DFT results

[AM05] Au8Cd3 [C2/m, No. 12]: near-Fermi-level density of states (DOS, window half-width ≈ 0.4 eV) = 0.279 states/eV per atom
[optPBE-vdW] NbPt4Se8Te2 [P3m1]: near-Fermi-level density of states (DOS, window half-width ≈ 0.4 eV) = 0.356 states/eV per atom
[DFT (LDA)] Pt2BiN3 [P2_1, No. 4]: near-Fermi-level density of states (DOS, window half-width ≈ 0.4 eV) = 0.292 states/eV per atom
[DFT-HSE06] Ta6CrOsRu4 [Immm, No. 71]: near-Fermi-level density of states (DOS, window half-width ≈ 0.4 eV) = 0.630 states/eV per atom
[DFT-PBEsol] ordered Al4.5Ga1.5N [P-3m1, No. 164]: near-Fermi-level density of states (DOS, window half-width ≈ 0.4 eV) = 0.341 states/eV per atom
[DFT-r2SCAN] FeCoAl4O8 [F-43m, No. 216] (remark: not the ground state): near-Fermi-level density of states (DOS, window half-width ≈ 0.4 eV) = 0.237 states/eV per atom, near-E_F spin polarization = -100 %, maximum local spin moment = 3.389 μ_B
[DFT-PBEsol] YPtNi3Pd [Imma, No. 74]: near-Fermi-level density of states (DOS, window half-width ≈ 0.4 eV) = 1.031 states/eV per atom
[LAK] NbW3S4Se4 [P-6m2, No. 187]: near-Fermi-level density of states (DOS, window half-width ≈ 0.4 eV) = 0.200 states/eV per atom
[HSE03] Nb6Ni7 [R-3m, No. 166]: near-Fermi-level density of states (DOS, window half-width ≈ 0.4 eV) = 0.869 states/eV per atom
[HSE06+D3(BJ)] Hf4ZrS9Te [P3m1, No. 156], +0.5% (0001) biaxial strain: near-Fermi-level density of states (DOS, window half-width ≈ 0.4 eV) = 0.148 states/eV per atom
[AM05] PdNbSe [P2_13, No. 198]: near-Fermi-level density of states (DOS, window half-width ≈ 0.4 eV) = 1.019 states/eV per atom
[DFT-r2SCAN] ZrMoSn2S8 [C2/m, No. 12]: near-Fermi-level density of states (DOS, window half-width ≈ 0.4 eV) = 0.430 states/eV per atom
[DFT-HSE06] Ti4CoCu8Al3 [P4/mmm, No. 123], -0.8% (001) biaxial strain (remark: doubtful: the cells may be in different spin or electronic states, so their differences needn't come from the stated change): near-Fermi-level density of states (DOS, window half-width ≈ 0.4 eV) = 0.380 states/eV per atom, near-E_F spin polarization = 8.96 %, maximum local spin moment = 2.083 μ_B
[MVS] NbSe2 [P6_3/mmc, No. 194], uniaxial strain ∥ [1-100]: +3%: near-Fermi-level density of states (DOS, window half-width ≈ 0.4 eV) = 0.611 states/eV per atom
[r²SCAN+D3(BJ)] VSn3Se8 [P-3m1, No. 164], -2.25% (0001) biaxial strain: near-Fermi-level density of states (DOS, window half-width ≈ 0.4 eV) = 0.261 states/eV per atom, near-E_F spin polarization = 63.33 %, maximum local spin moment = 1.515 μ_B
[rev-vdW-DF2] Sn3TiTeSe7 [Cm, No. 8]: near-Fermi-level density of states (DOS, window half-width ≈ 0.4 eV) = 0.466 states/eV per atom